Calculated properties

With r2SCAN+rVV10, we obtain for one CO2 molecule in amorphous SiO2 (at one cell's lowest site, centred 3.17 Å from the nearest atom of the undisturbed glass, closest contact O to O 3.04 Å) (remark: not checked against measurements; a learned potential made the glass) a binding energy of the dissolved species in the host (free gas as zero, negative if bound) of -0.47 eV and a vibrational zero-point contribution to the solution energy E_sol of 0.02 eV.
With PBEsol on r2SCAN geometries, we obtain for Zr_Cu in tetragonal CuAl2 (copper dialuminide) (space group I4/mcm) (rich limits from the elemental reference phases or the onset of spontaneous vacancy formation, neglecting secondary compound phases) (remark: not checked against measurements) a solution energy of Zr under Cu-rich conditions, relative to bulk Zr of 1.80 eV and a solution energy of Zr under Al-rich conditions, relative to bulk Zr of 1.27 eV.